Computed values

| formula | symmetry | case | functional | elastic modulus E in the small-strain limit [GPa] |
|---|---|---|---|---|
| ruthenium monoaluminide | Pm3̄m | compressed along the [100] axis, cell otherwise free to relax | r²SCAN | 243 |
| aluminium | Fm3̄m | [111] tensile deformation with full transverse and shear relaxation | r²SCAN | 124 |
| aluminium nitride | P6₃mc | wurtzite, uniaxial compression along [101̄0], all other stress components relaxed | r²SCAN | 351 |
| W | Im-3m | in compression along [100], other stresses relaxed | r²SCAN | 461 |
| lithium metatantalate | R3c | LiNbO₃-type, uniaxial compression along [0001], other stress components relaxed | r²SCAN | 239 |
| Rh | Fm-3m | in compression along [100], other stresses relaxed | r²SCAN | 331 |
| trisilicon tetranitride | P6₃/m | structure type β-Si₃N₄, tensile axis ∥ [21̄1̄3], other σij = 0 | r²SCAN | 314 |